crystal; symmetry; system; theory; remark; calculated electronic band gap [eV]
Hf1 O6 Pb1 Sr2; R3, #146; -; CAM-B3LYP; -; 7.04
ordered In0.5Sc0.5N; P3m1, #156; -; HSE06 hybrid DFT; -; 1.76
Zr3Ir2Cu; P4/mmm; -; DFT-LDA; -; 0.00
stannite-type Cu2HgSiTe4; -; under 1 GPa; GW (G0W0@r2SCAN); -; 0.68
K3 Se1 Ta1 Te3; R3m, #160; under uniaxial strain of -1% in the [0001] direction; TASK; -; 2.27
Cr1 Rb1 Se2; R-3m, #166; -; DD-PBE0; doubtful: the step to a band edge, which was taken from another method's bands, may not hold here; 1.50
Ba3SSe2; P-3m1; +2% biaxial strain in the (11-20) plane; HSE06 hybrid DFT; -; 2.86
ordered Ta0.5Nb0.5; Pmm2, #25; -; r2SCAN meta-GGA; -; 0.00
K2 P1 Rb1; Fm-3m, #225; -; r2SCAN+SOC; -; 1.51
LaInHgS3; Cmcm; -; HSE06 hybrid DFT; -; 1.15
ordered Cd0.25Zn0.75Te; I-42m, #121; -; EV93; -; 1.69
La2NiSn; Pnma; -; HSE12s; -; 0.00